First-principles data

Mg6Se2STe3 (P-62m) was studied in LDA (remark: doubtful: it includes the strain energy of another functional's geometry), where its mixing energy relative to Mg2STe and Mg2SeTe in the P-6m2 structure equals -0.243 meV/atom.